Task: estimate the DFT (r2SCAN) result for Re at the Σ13 (510)[001] symmetric tilt grain boundary in bcc Mo (one solute atom per 0.76 nm²) (remark: not checked against measurements).
Answer: E<sub>seg</sub>^FS (substitutional site in bulk Mo → most stable site on either fracture surface, negative = bound) -0.12 eV